Within optB88-vdW, Pt2RhSc (space group #123) is found to have a V/N of 15.8 A^3/atom.
Hf2NNb (space group #65) was studied in PBEsol+DMFT, where its highest long-lived on-site d-electron moment in the paramagnetic (PM) phase equals 0.119 μ_B, its largest instantaneous d-electron local moment equals 1.726 μ_B and its QP mass enhancement equals 1.060.
Within r²SCAN, Al2AsGaInSb3 (space group #6) is found to have a formation energy from the elements of -0.29 eV atom⁻¹.
AlNi2Pd (space group #123) (-1.5% [001] uniaxial strain, lateral dimensions fixed) was studied in WC, where its net magnetization equals 0.10 Bohr magnetons per atom.